First-principles data

[r2SCAN] Rb2(O2)(OH) in Fmmm: mh* along c = 4.5 m₀, effective hole mass parallel to a = 5.7 m₀, effective hole mass parallel to b = 33 m₀
[r2SCAN+rVV10] SbSe6IF6 in P2/c: mh* along c = 2.1 m₀, effective hole mass parallel to b = 3.8 m₀, mh* normal to the bc plane = 22 m₀
[r2SCAN+rVV10] KHF in C2/m: hole band mass in a direction inclined at 13° to [001] = 5.5 m₀, effective hole mass parallel to b = 6.3 m₀, hole effective mass at 13° from the normal to the bc plane = 14 m₀
[r2SCAN] UBiCsO6 in Imma: effective hole mass parallel to b = 1.1 m₀, effective hole mass parallel to a = 1.7 m₀, mh* along c = 2.3 m₀
[r2SCAN+rVV10] C21H16OS in P-1: valence-band hole effective mass at an angle of 6° to a = 2.3 m₀, effective hole mass along a direction 18 degrees from the crystallographic b axis = 11 m₀
[r2SCAN+U+rVV10] CrIn2CdCl6 in I4/m: in-plane (ab) hole effective mass = 2.5 m₀, mh* along c = 0.82 m₀
[r2SCAN+rVV10] Na2MoO2F4·H2O in P212121: effective hole mass parallel to b = 13 m₀, effective hole mass parallel to a = 19 m₀, mh* along c = 39 m₀
[r2SCAN+rVV10] K3La2NdTe6 in C2/m: effective hole mass parallel to b = 0.54 m₀, effective hole mass parallel to a = 0.54 m₀, hole effective mass perpendicular to the ab plane = 2.3 m₀
[r2SCAN] Sc2MnRb3S6 in C2/m: effective hole mass parallel to a = 3.8 m₀, effective hole mass parallel to b = 19 m₀
[r2SCAN] AlGaBeSe4 in I-4: in-plane (ab) hole effective mass = 0.67 m₀, mh* along c = 0.94 m₀
[r2SCAN+rVV10] C15H11BrO2S in P-1: hole effective mass at 28° from [111] = 4.1 m₀, hole effective mass at 7° from [1−11] = 4.5 m₀, hole effective mass at 7° from [10−1] = 17 m₀
[r2SCAN+rVV10] CuYRbBr5 in C2/c: effective hole mass parallel to b = 3.3 m₀, valence-band hole effective mass at an angle of 2° to a = 5.8 m₀, hole effective mass at 2° from the c* axis = 20 m₀
[r2SCAN] NbGaCa4O8 in P21/c: effective hole mass parallel to b = 3.6 m₀, hole effective mass at 13° from the c* axis = 13 m₀
[r2SCAN+U] MoMnLaCaO6 in Pc: effective hole mass parallel to b = 2.0 m₀, effective hole mass parallel to a = 2.1 m₀, hole effective mass perpendicular to the ab plane = 14 m₀
[r2SCAN+U] Sr3CaMnTi3O12 in Pma2: mh* along c = 1.1 m₀, effective hole mass parallel to a = 2.5 m₀, effective hole mass parallel to b = 3.4 m₀
[r2SCAN+rVV10] BaTeS2 in Imm2: effective hole mass parallel to a = 0.37 m₀, effective hole mass parallel to b = 0.65 m₀, mh* along c = 1.8 m₀
[r2SCAN] TiGaLaO5 in C2/c: hole effective mass at 14° from [101] = 1.3 m₀, hole effective mass at 10° from [10−1] = 3.0 m₀, effective hole mass parallel to b = 7.1 m₀
[r2SCAN+rVV10] C10H14O4 in C2: mh* normal to the bc plane = 3.6 m₀, effective hole mass parallel to b = 12 m₀, mh* along c = 23 m₀
[r2SCAN] Sr3V2H2O5 in Immm: effective hole mass parallel to b = 1.8 m₀, effective hole mass parallel to a = 5.4 m₀, mh* along c = 17 m₀
[r2SCAN+U] SnCrBa2O6 in I4/mmm: in-plane (ab) hole effective mass = 8.7 m₀, mh* along c = 13 m₀
[r2SCAN+rVV10] RuGa2Br8 in C2/m: hole band mass in a direction inclined at 26° to [001] = 4.6 m₀, effective hole mass parallel to b = 7.5 m₀, hole effective mass at 3° from [101] = 8.7 m₀
[r2SCAN] RbC2N3 in P21/c: effective hole mass parallel to a = 4.8 m₀
[r2SCAN] TiCaO3 in Imma: effective hole mass parallel to a = 1.2 m₀, mh* along c = 1.3 m₀, effective hole mass parallel to b = 19 m₀
[r2SCAN] Ga2SrSb2O7 in R32: in-plane (ab) hole effective mass = 3.6 m₀, mh* along c = 1.3 m₀